1. amorphous-phase InGaZnO4, Ga atom (bonded to 4 O; 3.56 Å from the defect) at interstitial H (charge -1; as H on metal; nearest metals Zn at 1.7 Å, Zn at 1.7 Å, In at 2.6 Å, Ga at 3.3 Å and Zn at 3.3 Å): DFT-r2SCAN (remark: such values missed their lab check; a learned potential made the glass; usually not the lowest form at this charge) quadrupole coupling C_Q of ⁷¹Ga 19.6 MHz, field-gradient asymmetry η 0.69
2. MeOH adsorbed on 4H-SiC(0001), with one H on each top Si atom, molecular adsorbate, areal density 1.02 nm⁻²: r2SCAN+rVV10 shortest nonbonded distance from adsorbate H to surface H 2.22 Å, largest change in C-H bond length on adsorption 0.002 Å, largest change in O-H bond length on adsorption 0.001 Å, largest change in C-O bond length on adsorption -0.001 Å
3. SiH adsorbed on Ru(10-11): rev-vdW-DF2 shortest bond from adsorbate Si to surface Ru 2.44 Å, Si-H bond length within the adsorbate 1.50 Å
4. gaseous AlMeBr, name: bromo(methyl)aluminium: ωB97M-V//ωB97X-D3(BJ) adiabatic ionization energy 6.73 eV
5. diamond cubic Si, substitutional Zn, charge state -2, free-carrier scattering neglected, defect concentration 1 × 10²⁰ cm⁻³: r2SCAN + T-matrix and Boltzmann transport (remark: this method missed its lab check on dopants that give free carriers) reduction of the lattice thermal conductivity at 300 K 46 %, added thermal resistivity at 300 K 5.1 m K/kW
6. one S atom filling a monovacancy 3.6 Å beneath the Cu(100) surface: r2SCAN+rVV10 on rescaled rev-vdW-DF2 geometries (remark: the same calculation in rev-vdW-DF2 missed its lab check on pure metals) substitution energy (S taken from gaseous H2S minus H2, Cu returned to solid Cu) 0.79 eV, segregation energy (from the like site 5.4 Å deep, negative if this site is favored) 0.13 eV
7. the gas-phase reaction BH2OH → BHOH + H: RPBE//PBE0-D3(BJ) (remark: not checked against measurements) reaction enthalpy at 298 K 406.0 kJ/mol
8. bis(bis(trimethylsilyl)amido)germanium adsorbed on α-cristobalite SiO2(101) with 4.9 single silanols per nm², molecular adsorbate, areal density 0.61 nm⁻²: r2SCAN+rVV10 shortest nonbonded distance from adsorbate Ge to surface H 2.63 Å, largest change in Ge-N bond length on adsorption -0.012 Å, largest change in Si-C bond length on adsorption 0.012 Å
9. reaction Pt(CH3)2(cod)(g) + 1/2 Si2Cl6(g) → PtSi(s) + CH2CHCCH(g) + 1/2 C2H4(g) + 3/2 C2H2(g) + 2 CH3(g) + 3 HCl(g), cod: 1,5-cyclooctadiene: rev-vdW-DF2 (remark: this method missed its lab check, putting depositions too far uphill) electronic reaction energy 10.71 eV, reaction free energy with each gas at 1 bar (200 °C) 4.74 eV, reaction free energy with each gas at 1 bar (300 °C) 3.67 eV, reaction free energy with each gas at 1 bar (400 °C) 2.60 eV
10. gaseous Ru(NMe2), name: (dimethylamido)ruthenium: ωB97M-V//ωB97X-D3(BJ) ground-state spin multiplicity 4
11. atomic titanium overlayer on the silicon-terminated (210) face of TiSi (unit cell with b < c < a), surface cell area 0.97 nm²: optB88-vdW//rev-vdW-DF2 (remark: not checked against measurements) mean formation energy per adsorbate (1.0 per nm², against Ti(s)) 1.12 eV, mean formation energy per adsorbate (16.4 per nm², against Ti(s)) 0.26 eV
12. a-Si3N4 with 4.3 NH2/nm² and 4.3 NH/nm², reaction [CHO2]* + MoCl5 → Cl* + [CHO2]MoCl4 at a full inhibitor layer of HCOOH (bound by HCOOH + NH2* → CHO2* + NH3; 4.3 per nm²), less one molecule per cell,, at a gas pressure of 10 Pa, in a 1.16 nm² simulation cell: transition-state theory on HSE06-D3(BJ)//r2SCAN+rVV10 (remark: not checked against measurements; an unconfirmed saddle; its edge-sharing tetrahedra may be unusually reactive; one patch of a glass that a learned potential made; the slab has a lower form; with estimated vibrations) log10 of the rate constant of the reaction from the adsorbed state in s⁻¹ (400 °C) -0.8
13. aqueous [NbO(OH)(H2O)4]²⁺, distorted octahedral, singlet: B3LYP-D4/C-PCM with no outer waters highest harmonic wavenumber 3836 cm-1
14. ZnO (hexagonal, P63mc) with 6.25% Hf occupancy on the Zn site (2.6×10²¹ cm⁻³), neutral dopants on a regular lattice, r2SCAN cell of the dopant-free crystal, SOC off: TASK on r2SCAN geometries (remark: the same calculation in HSE06 missed its lab check) computed change in the band gap (undoped host with as many electrons in jellium) -0.279 eV, rise of the absorption edge (undoped host with as many electrons in jellium) 2.518 eV, optical effective mass (undoped host with as many electrons in jellium) 0.665 m_e, unscreened plasma energy (undoped host with as many electrons in jellium) 3.31 eV
15. hydroxylated α-Al2O3(0001) (15.3 bridging OH/nm²), ordered monolayer of the aminosilane C15H35NSi (O-H* + R-SiMe2(NMe2) → O-SiMe2R* + HNMe2, R = undecyl): r2SCAN+rVV10 on rev-vdW-DF2 geometries (remark: this kind of calculation missed its lab check) packing density with the lowest energy per molecule (out of 2.04, 2.56 and 3.41) 2.56 molecules/nm²
16. gas-phase dissociative ionization e⁻ + GaCl2(Me-amd) → GaCl2⁺ + Me-amd + 2 e⁻, Me-amd: N,N'-dimethylacetamidinato: B2GP-PLYP-D3(BJ)//ωB97X-D3(BJ) (remark: not checked against measurements) thermochemical threshold energy at 0 K 12.45 eV